{"compound": "tetragonal Au2Zn", "space_group": "I4/mmm, #139", "method": "mTASK", "density of states within about 0.2 eV of the Fermi level [states/eV per atom]": 0.221, "mean Fermi velocity [10⁵ m/s]": 13.46}